compound, space group, functional, result
C9H8N2, Pc, r²SCAN+rVV10, distance between the nearest hydrogen and nitrogen atoms 1.05 Å; distance between the nearest carbon and hydrogen atoms 1.08 Å; distance between the nearest carbon and nitrogen atoms 1.32 Å; NN C–C separation 1.38 Å
Ti-Mn-Fe compound Ti2MnFe3, P63/mmc, r²SCAN, NN Fe–Fe separation 2.37 Å; distance between the nearest manganese and iron atoms 2.46 Å; distance between the nearest titanium and manganese atoms 2.83 Å
SbP2O7, P21/c, r²SCAN, distance between the nearest phosphorus and oxygen atoms 1.52 Å; distance between the nearest antimony and oxygen atoms 2.05 Å
NbCuSi (niobium copper silicide), P4/nmm, r²SCAN, distance between the nearest copper and silicon atoms 2.38 Å; distance between the nearest niobium and silicon atoms 2.62 Å
vacancy-ordered double perovskite caesium hafnium iodide, -, r²SCAN+rVV10, distance between the nearest hafnium and iodine atoms 2.84 Å; distance between the nearest cesium and iodine atoms 4.09 Å
Sc3PtCu2In3, P-62m, r²SCAN, distance between the nearest copper and indium atoms 2.68 Å; distance between the nearest platinum and indium atoms 2.74 Å; distance between the nearest scandium and platinum atoms 2.90 Å
BN, P-6m2, r²SCAN+rVV10, distance between the nearest boron and nitrogen atoms 1.44 Å
Cs2KHgCl5 (cesium potassium mercury chloride), Cmc21, r²SCAN+rVV10, distance between the nearest mercury and chlorine atoms 2.53 Å; distance between the nearest potassium and chlorine atoms 3.02 Å; distance between the nearest cesium and chlorine atoms 3.32 Å
(NH4)2Co(SO4)2·6H2O Tutton salt, -, r²SCAN+U+rVV10, distance between the nearest hydrogen and oxygen atoms 0.98 Å; distance between the nearest nitrogen and hydrogen atoms 1.02 Å; distance between the nearest sulfur and oxygen atoms 1.47 Å; distance between the nearest cobalt and oxygen atoms 2.08 Å
Mg-Pd-Ag compound Mg5Pd4Ag, P4/mmm, r²SCAN, distance between the nearest magnesium and palladium atoms 2.73 Å; distance between the nearest magnesium and silver atoms 2.87 Å
La-Rh-Sn compound LaRhSn, C2/m, r²SCAN, distance between the nearest rhodium and tin atoms 2.66 Å; distance between the nearest lanthanum and rhodium atoms 2.73 Å
Fe-Al-Sn compound Fe6AlSn, P4/mmm, r²SCAN, distance between the nearest iron and aluminum atoms 2.53 Å; NN Fe–Fe separation 2.53 Å; distance between the nearest iron and tin atoms 2.65 Å
La-Ir-Al compound La2Ir7Al12, P-6, r²SCAN, distance between the nearest iridium and aluminum atoms 2.45 Å; distance between the nearest lanthanum and aluminum atoms 3.13 Å
K3Pb2PaTe6 (potassium lead protactinium telluride), C2/m, r²SCAN+rVV10, distance between the nearest protactinium and tellurium atoms 3.02 Å; distance between the nearest lead and tellurium atoms 3.24 Å; distance between the nearest potassium and tellurium atoms 3.45 Å
Y-Ir-Ga compound Y5Ir2Ga, I4/mcm, r²SCAN, distance between the nearest yttrium and iridium atoms 2.85 Å; distance between the nearest yttrium and gallium atoms 3.24 Å
C12H10F3N3O, P-1, r²SCAN+rVV10, distance between the nearest hydrogen and nitrogen atoms 1.02 Å; distance between the nearest carbon and hydrogen atoms 1.08 Å; distance between the nearest carbon and nitrogen atoms 1.15 Å; distance between the nearest carbon and oxygen atoms 1.23 Å; distance between the nearest carbon and fluorine atoms 1.34 Å; NN C–C separation 1.38 Å
Sc6NpO12, R-3, r²SCAN+U, distance between the nearest neptunium and oxygen atoms 2.05 Å; distance between the nearest scandium and oxygen atoms 2.06 Å
MgZrSb2 (magnesium zirconium antimonide), Imm2, r²SCAN+rVV10, distance between the nearest magnesium and antimony atoms 2.91 Å; distance between the nearest zirconium and antimony atoms 2.91 Å
ScZrTaO6, P42nm, r²SCAN, distance between the nearest tantalum and oxygen atoms 1.99 Å; distance between the nearest zirconium and oxygen atoms 2.09 Å; distance between the nearest scandium and oxygen atoms 2.10 Å
Cs2TcCl2F4, C2/m, r²SCAN+rVV10, distance between the nearest technetium and fluorine atoms 1.95 Å; distance between the nearest technetium and chlorine atoms 2.35 Å; distance between the nearest cesium and fluorine atoms 3.16 Å
Zr3RhS (zirconium rhodium sulfide), Cmcm, r²SCAN, distance between the nearest zirconium and sulfur atoms 2.52 Å; distance between the nearest zirconium and rhodium atoms 2.69 Å
Cs2MgTiTe4 (cesium magnesium titanium telluride), Fddd, r²SCAN+rVV10, distance between the nearest titanium and tellurium atoms 2.62 Å; distance between the nearest magnesium and tellurium atoms 2.76 Å; distance between the nearest cesium and tellurium atoms 3.89 Å
V2CoRh, P4/mmm, r²SCAN, distance between the nearest vanadium and cobalt atoms 2.52 Å; distance between the nearest vanadium and rhodium atoms 2.64 Å
Hg7O3Cl2, Pbcm, r²SCAN, distance between the nearest mercury and oxygen atoms 2.03 Å; distance between the nearest mercury and chlorine atoms 2.53 Å
Bi2CuIrO8, Cmmm, r²SCAN+U, distance between the nearest iridium and oxygen atoms 1.91 Å; distance between the nearest copper and oxygen atoms 1.93 Å; distance between the nearest bismuth and oxygen atoms 2.13 Å
CaFeSn(PO4)3, R3c, r²SCAN+U, distance between the nearest phosphorus and oxygen atoms 1.51 Å; distance between the nearest iron and oxygen atoms 1.94 Å; distance between the nearest tin and oxygen atoms 2.00 Å; distance between the nearest calcium and oxygen atoms 2.34 Å
BiIn2Te3 (bismuth indium telluride), Immm, r²SCAN+rVV10, distance between the nearest indium and tellurium atoms 3.14 Å; distance between the nearest bismuth and tellurium atoms 3.16 Å
SrAl2Se4 (strontium aluminum selenide), Cccm, r²SCAN+rVV10, distance between the nearest aluminum and selenium atoms 2.38 Å; distance between the nearest strontium and selenium atoms 3.24 Å
SrHfS3, Pmc21, r²SCAN, distance between the nearest hafnium and sulfur atoms 2.49 Å; distance between the nearest strontium and sulfur atoms 3.06 Å
RuOF, P41212, r²SCAN, distance between the nearest ruthenium and oxygen atoms 1.91 Å; distance between the nearest ruthenium and fluorine atoms 2.10 Å
Ni-Pd-Au compound NiPd14Au, Amm2, r²SCAN, distance between the nearest nickel and palladium atoms 2.71 Å; NN Pd–Pd separation 2.72 Å; distance between the nearest palladium and gold atoms 2.75 Å
C7H8N2O3, Pnma, r²SCAN+rVV10, distance between the nearest hydrogen and nitrogen atoms 1.01 Å; distance between the nearest carbon and hydrogen atoms 1.08 Å; distance between the nearest oxygen and nitrogen atoms 1.24 Å; distance between the nearest carbon and nitrogen atoms 1.34 Å; distance between the nearest carbon and oxygen atoms 1.36 Å